First-principles data

- amorphous In-Ga-Zn-O (In:Ga:Zn = 1:3:6), Zn atom (bonded to 4 O; 2.84 Å from the defect) at an O vacancy (charge +2; the missing O was bonded to 1 Ga and 3 Zn; nearest metals Zn at 2.0 Å, Zn at 2.5 Å, Zn at 2.8 Å, Zn at 2.8 Å and Ga at 3.0 Å): r²SCAN (remark: not checked against measurements; a learned potential made the glass; includes a lasting rearrangement of the glass; without the cell's charged background, about 0.2 eV higher per unit of positive charge; with the core hole its sign may differ) initial-state Zn 1s binding-energy shift (relative to its element's mean in the defect-free film) -0.06 eV, initial-state Zn 1s binding-energy shift (relative to the same atom without the defect) 0.24 eV
- bare WC(0001), ending in W, ordered monolayer of the phosphonic acid C18H39O3P (R-PO(OH)2 → RPO3H* + ½ H2, R = octadecyl), coverage 3.42 molecules nm⁻², 1 per surface cell: BEEF-vdW on rev-vdW-DF2 geometries (remark: this kind of calculation missed its lab check; such changes were mostly too negative) change in work function on coating -2.41 eV
- wurtzite GaN in P63mc, Mn on Ga's site next to S on N's site, charge +1, spin 2, about Cs symmetry, nucleus: N with 4 Ga at 1.96 to 1.98 Å, 2.75 Å from the atom with the most spin: r2SCAN on HSE06 geometries (remark: in a test radical the isotropic part was over 25% off the all-electron value) isotropic ¹⁴N hyperfine coupling a 4.04 MHz, axial ¹⁴N hyperfine coupling b (A∥ = a + 2b) 0.53 MHz
- the aqueous cleavage of the Mo-N bond of MoO2(OH)-NHMoO2OH (a cluster model of the oxidised surface of a nitride of Mo) by HF with H3O⁺, 3 further explicit waters, etchant at 1 mol/L, its parts already together, a path on which the metal first binds the new group: ωB97M-V/C-PCM//B3LYP-D4 (remark: this method missed its lab check; the metal has fewer neighbors than in many solids, so may react far more easily than its film; the metal may hold too few waters; ωB97M-V's barriers on metals are below measured ones; forms with a further bridge, which can be much lower, were left out) Gibbs energy barrier at 25 °C (largest rise from the reactants or any minimum reached first) 40.6 kJ/mol, log10 of the Eyring rate per bond in s⁻¹ (25 °C, 1 mol/L of preassociated etchant) 5.7
- cubic ordered In$_{0.25}$Al$_{0.75}$As in #215, Al-site Zr, atomically ordered alloy, each species in equilibrium with its pure elemental phase: HSE (remark: a hybrid suits this metal reservoir poorly; not checked against measurements) formation energy with Fermi level in mid gap 0.75 eV, most stable charge with Fermi level in mid gap 1 e, formation energy with Fermi level at valence band top (charge +1) -0.33 eV, formation energy with Fermi level at valence band top (charge 0) 1.01 eV
- Ru(0001) slab with H adatoms in threefold fcc sites at full monolayer coverage, C atom (in C8H21HfO4; bonded to 3 H and C; C-C 1.51 Å) of reacted Hf(OEt)4 (turned into C8H21HfO4 (with H from the slab, on Ru)), coverage = 0.63/nm2: RPBE ΔSCF on r2SCAN+rVV10 geometries (remark: its lab check passed, but had no case like this; other products may be lower; the hole is probably overscreened in this small cell) core-level C 1s binding energy (from the Fermi level, calibrated to one measured line) 285.48 eV
- amorphous In-Ga-Zn-O (In:Ga:Zn = 5:1:6), O atom (neighbours Zn at 2.01 Å (which has 4 O), In at 2.09 Å (4 O), In at 2.24 Å (5 O), In at 2.30 Å (6 O); 2.6 Å from the defect) at an O vacancy holding one H (charge +1; as H on metal; the missing O was bonded to 3 In and 1 Zn; nearest metals Zn at 2.0 Å, In at 2.3 Å, In at 2.4 Å, In at 2.8 Å and In at 2.8 Å): r²SCAN (remark: not checked against measurements; a learned potential made the glass; without the cell's charged background, about 0.2 eV higher per unit of positive charge; with the core hole its sign may differ) initial-state O 1s binding-energy shift (relative to its element's mean in the defect-free film) 0.65 eV, initial-state O 1s binding-energy shift (relative to the same atom without the defect) 0.41 eV
- ordered Hf$_{0.5}$Zr$_{0.5}$O$_{2}$ in #7, complex formed by an O-site vacancy and Hf-site Sc, polar orthorhombic phase, Hf and Zr in alternate (001) planes, charge +2, spin 1/2, on the O site with 2 Hf and 1 Zr at a mean 2.11 Å, about C1 symmetry, nucleus: O with 2 Zr at 2.02 to 2.30 Å and 1 Hf at 2.11 Å, 2.54 Å from the atom with the most spin: PBEsol on HSE06 geometries isotropic ¹⁷O hyperfine coupling a -10.5 MHz, axial ¹⁷O hyperfine coupling b (A∥ = a + 2b) -24.5 MHz, net spin on the atom (in its Voronoi cell) 0.158 electrons
- gaseous CoCl(CO)2, name: dicarbonylchlorocobalt: G0W0@ωB97X-D3(BJ)//ωB97X-D3(BJ) (remark: not checked against measurements) binding energy of occupied level 7 (counted from the highest, with levels of like energy grouped) 10.5 eV, binding energy of occupied level 8 (counted from the highest, with levels of like energy grouped) 10.6 eV, binding energy of occupied level 9 (counted from the highest, with levels of like energy grouped) 10.9 eV, binding energy of occupied level 10 (counted from the highest, with levels of like energy grouped) 11.4 eV, binding energy of occupied level 11 (counted from the highest, with levels of like energy grouped) 11.4 eV, binding energy of occupied level 12 (counted from the highest, with levels of like energy grouped) 11.7 eV
- surface step PtO(acac)* → PtO* + acac* on the Pt(111) surface, acac: acetylacetonate: harmonic transition-state theory on optB88-vdW//rev-vdW-DF2 (remark: the same calculation in rev-vdW-DF2 missed its lab check on barriers) log10 of the forward rate constant in s⁻¹ (200 °C) 0.9, log10 of the forward rate constant in s⁻¹ (300 °C) 3.2, log10 of the forward rate constant in s⁻¹ (400 °C) 4.8, log10 of the backward rate constant in s⁻¹ (300 °C, per site at unit coverages) 7.8
- transition state for conversion of TaI$_{5}$ and CH$_{3}$SH into Ta(CH$_{3}$S)I$_{4}$ and HI by homogeneous vapor-phase protonolysis, singlet pathway: ωB97X-D3(BJ) magnitude of the imaginary frequency 514 cm-1, total Hirshfeld charge on the first reactant's atoms 0.02 e
- surface reaction CO(ads) → C(ads) + O(ads) on Rh(211) with CO preadsorbed at a coverage of 9.4 nm⁻², 1.07 nm² of surface per periodic cell: r2SCAN+rVV10//rev-vdW-DF2 (remark: not checked against measurements; the slab's lower magnetic state isn't used) reaction energy (each species adsorbed separately) 0.93 eV
- m-HfO$_{2}$, complex formed by an interstitial Li atom and Hf-site Ba, charge -1, atom: Li with 5 O at 1.83 to 2.27 Å and 4 Hf at 2.62 to 2.78 Å, part of the defect: r²SCAN Bader charge of Li (ground state) 0.82 e
- amorphous Ga2O3, Ga atom (bonded to 4 O; to 5 O without the defect; 3.28 Å from the defect) at an O vacancy holding two H (charge +2; as one H on metal and a hydroxyl; the missing O was bonded to 3 Ga; nearest metals Ga at 1.8 Å, Ga at 1.8 Å, Ga at 2.3 Å, Ga at 2.9 Å and Ga at 3.3 Å): r²SCAN (remark: such values missed their lab check; a learned potential made the glass) quadrupole coupling C_Q of ⁷¹Ga -21.1 MHz, field-gradient asymmetry η 0.15
- gaseous Zn(OH)(hfac), name: (hexafluoroacetylacetonato)(hydroxo)zinc: binary-encounter-Bethe (BEB) theory on G0W0 levels//ωB97X-D3(BJ) (remark: not checked against measurements) total electron-impact ionization cross section at 100 eV 21.9 Å², total electron-impact ionization cross section at 200 eV 20.1 Å², total electron-impact ionization cross section at 500 eV 13.5 Å², total electron-impact ionization cross section at 1000 eV 8.67 Å²
- isolated palladium adatom at a B step on Pd(111): transition-state theory on PBEsol (remark: the same calculation in r2SCAN+rVV10 missed its lab check on barriers; the program warned about an electronic state) rate per path of hopping on the terrace (25 °C) 1.6e+10 s⁻¹, rate per path of hopping on the terrace (100 °C) 4.1e+10 s⁻¹